Calculated properties

r²SCAN+rVV10 run on initially bare Mo(211), after adsorbing 2.1 S per nm², 0.97 nm² cell (remark: from a provisional projection; r2SCAN+rVV10's magnetism here may be an artefact) finished: average back-bond ICOHP to Mo before surface modification (bonds that stay intact, surface Mo that receives 1 added S) = -2.32 eV, mean ICOHP of the intact Mo–Mo back bonds after modification, for surface Mo bonded to 1 added S = -2.21 eV